First-principles data

melt-quenched amorphous InGaZnO4 (quench rate 3 K/ps), O atom (bonded to 2 In and 1 Ga; 3.97 Å from the defect) at interstitial H (charge -1; as H on metal; nearest metals Ga at 1.6 Å, Zn at 2.0 Å, Zn at 2.4 Å, Ga at 3.1 Å and Zn at 3.1 Å); r2SCAN (remark: such values missed their lab check; a learned potential made the glass; usually not the lowest form at this charge); C_Q (e²qQ/h) of ¹⁷O -5.11 MHz; EFG tensor asymmetry 0.70
non-crystalline In–Ga–Zn oxide with [In]:[Ga]:[Zn] = 2:1:2, O atom (of a hydroxyl; neighbours Ga at 1.96 Å (which has 5 O), In at 2.25 Å (6 O), In at 2.43 Å (5 O); H at 0.991 Å; 0.99 Å from the defect) at interstitial H (charge -1; as a hydroxyl; nearest metals Ga at 2.3 Å, In at 2.4 Å, In at 2.6 Å, Zn at 2.7 Å and In at 2.9 Å); HSE06 on r2SCAN geometries (remark: such values missed their lab check; a learned potential made the glass; metals trap two of the electrons, and in HSE06 such forms are almost never as stable as charge +1); C_Q (e²qQ/h) of ¹⁷O -4.82 MHz; EFG tensor asymmetry 0.74
non-crystalline In–Ga–Zn oxide with [In]:[Ga]:[Zn] = 2:2:1, O atom (bonded to 1 In, 1 Ga and 2 Zn at 1.96 to 2.14 Å), defect-free, quenched sample 5; LAK on r2SCAN geometries (remark: such values missed their lab check; a learned potential made the glass); C_Q (e²qQ/h) of ¹⁷O 3.00 MHz
amorphous In-Ga-Zn oxide (In:Ga:Zn = 3:2:1), O atom (bonded to 1 In and 2 Ga; 3.19 Å from the defect) at an O vacancy (charge +2; the missing O was bonded to 2 In and 1 Ga; nearest metals In at 2.0 Å, In at 2.4 Å, Ga at 2.6 Å, Ga at 3.0 Å and Ga at 3.4 Å); r2SCAN (remark: such values missed their lab check; a learned potential made the glass); C_Q (e²qQ/h) of ¹⁷O 5.62 MHz; EFG tensor asymmetry 0.36
non-crystalline In–Ga–Zn oxide with [In]:[Ga]:[Zn] = 4:2:3, O atom (bonded to 4 In at 2.15 to 2.30 Å), defect-free, quenched sample 6; r2SCAN with semicore states (remark: such values missed their lab check; a learned potential made the glass); C_Q (e²qQ/h) of ¹⁷O 2.33 MHz
amorphous In-Ga-Zn oxide (In:Ga:Zn = 3:1:1), O atom (of a hydroxyl; neighbours Zn at 2.07 Å (which has 5 O), Zn at 2.24 Å (4 O), In at 2.27 Å (6 O); H at 0.982 Å; 0.98 Å from the defect) at interstitial H (charge -1; as a hydroxyl; nearest metals Zn at 2.3 Å, Zn at 2.4 Å, Ga at 2.5 Å, Ga at 2.6 Å and In at 2.6 Å); HSE06 on r2SCAN geometries (remark: such values missed their lab check; a learned potential made the glass; it may ionize in a larger cell; metals trap two of the electrons, and in HSE06 such forms are almost never as stable as charge +1); C_Q (e²qQ/h) of ¹⁷O -4.77 MHz; EFG tensor asymmetry 0.89
non-crystalline In–Ga–Zn oxide with [In]:[Ga]:[Zn] = 5:1:6, O atom (neighbours Ga at 1.82 Å (which has 4 O), Zn at 1.90 Å (4 O), In at 2.16 Å (5 O); 2.71 Å from the defect) at interstitial H (charge -1; as H on metal; nearest metals Zn at 1.7 Å, Zn at 1.7 Å, Ga at 2.8 Å, Zn at 3.0 Å and In at 3.1 Å); r2SCAN (remark: such values missed their lab check; a learned potential made the glass; usually not the lowest form at this charge); C_Q (e²qQ/h) of ¹⁷O -4.67 MHz; EFG tensor asymmetry 0.86
non-crystalline In–Ga–Zn oxide with [In]:[Ga]:[Zn] = 1:3:2, O atom (bonded to 1 In and 2 Ga; 2.96 Å from the defect) at interstitial H (charge -1; as H on metal; nearest metals In at 1.8 Å, Zn at 2.0 Å, In at 2.8 Å, Ga at 2.9 Å and Zn at 3.2 Å); HSE06 on r2SCAN geometries (remark: such values missed their lab check; a learned potential made the glass; usually not the lowest form at this charge); C_Q (e²qQ/h) of ¹⁷O 5.29 MHz
amorphous InZnO_x (In/Zn = 1/3), O atom (neighbours Zn at 1.97 Å (which has 5 O), Zn at 2.00 Å (4 O), In at 2.13 Å (5 O), In at 2.16 Å (6 O); 2.56 Å from the defect) at interstitial H (charge -1; as H on metal; nearest metals In at 2.0 Å, In at 2.1 Å, Zn at 2.4 Å, Zn at 2.6 Å and Zn at 2.7 Å); HSE06 on r2SCAN geometries (remark: such values missed their lab check; a learned potential made the glass; usually not the lowest form at this charge); C_Q (e²qQ/h) of ¹⁷O -0.80 MHz; EFG tensor asymmetry 0.52
non-crystalline In–Ga–Zn oxide with [In]:[Ga]:[Zn] = 2:1:1, O atom (bonded to 2 In, 1 Ga and 1 Zn; 3.32 Å from the defect) at an O vacancy (charge 0; the missing O was bonded to 1 In and 2 Ga; nearest metals Ga at 1.6 Å, Ga at 1.6 Å, In at 2.1 Å, Zn at 3.2 Å and In at 3.2 Å); LAK on r2SCAN geometries (remark: such values missed their lab check; a learned potential made the glass); C_Q (e²qQ/h) of ¹⁷O -2.41 MHz
non-crystalline In–Ga–Zn oxide with [In]:[Ga]:[Zn] = 5:1:3, O atom (bonded to 3 In and 1 Zn at 1.98 to 2.17 Å), defect-free, quenched sample 4; r2SCAN (remark: such values missed their lab check; a learned potential made the glass); C_Q (e²qQ/h) of ¹⁷O 1.75 MHz; EFG tensor asymmetry 0.36
amorphous InZnO_x (In/Zn = 1/5), O atom (bonded to 1 In and 3 Zn; 2.95 Å from the defect) at an O vacancy holding two H (charge +2; as one H on metal and a hydroxyl; the missing O was bonded to 1 In and 3 Zn; nearest metals Zn at 1.9 Å, Zn at 2.2 Å, In at 2.3 Å, Zn at 2.8 Å and Zn at 3.1 Å); r2SCAN (remark: such values missed their lab check; a learned potential made the glass); C_Q (e²qQ/h) of ¹⁷O -3.54 MHz; EFG tensor asymmetry 0.81
non-crystalline In–Ga–Zn oxide with [In]:[Ga]:[Zn] = 1:1:2, O atom (bonded to 1 Ga and 3 Zn; 3.65 Å from the defect) at an O vacancy holding two H (charge +2; as one H on metal and a hydroxyl; the missing O was bonded to 2 In and 2 Zn; nearest metals In at 2.0 Å, Zn at 2.5 Å, In at 2.8 Å, Zn at 3.1 Å and Zn at 3.5 Å); LAK on r2SCAN geometries (remark: such values missed their lab check; a learned potential made the glass); C_Q (e²qQ/h) of ¹⁷O -3.42 MHz
amorphous InGaO_x (In/Ga = 1/5), O atom (bonded to 3 Ga; 3.33 Å from the defect) at interstitial H (charge +1; as a hydroxyl; nearest metals Ga at 2.3 Å, Ga at 2.4 Å, Ga at 2.5 Å, Ga at 2.8 Å and Ga at 3.4 Å); r2SCAN (remark: such values missed their lab check; a learned potential made the glass; includes a lasting rearrangement of the glass); C_Q (e²qQ/h) of ¹⁷O 5.25 MHz; EFG tensor asymmetry 0.58
amorphous In2O3, O atom (bonded to 4 In; 3.92 Å from the defect) at an O vacancy (charge +2; the missing O was bonded to 4 In; nearest metals In at 2.2 Å, In at 2.4 Å, In at 2.4 Å, In at 2.7 Å and In at 4.0 Å); HSE06 on r2SCAN geometries (remark: such values missed their lab check; a learned potential made the glass); C_Q (e²qQ/h) of ¹⁷O -1.91 MHz
amorphous InGaO_x (In/Ga = 1/1), O atom (bonded to 2 In and 2 Ga at 1.85 to 2.36 Å), defect-free, quenched sample 1; HSE06 on r2SCAN geometries (remark: such values missed their lab check; a learned potential made the glass); C_Q (e²qQ/h) of ¹⁷O 2.91 MHz